Computed values

## ordered SiSe₁.₇₅S₀.₂₅ in P3m1, trigonal
PET-OMat-S+D3(BJ) (machine-learned potential) results
G_Hill: 24.23 GPa
polycrystalline Young's modulus (Hill): 62.42 GPa
maximum zone-centre vibrational frequency of the computational cell: 472.7 cm^-1
mixing energy relative to SiS₂ and SiSe₂ in the P3̄m1 structure: 7.240 meV/atom
νH: 0.288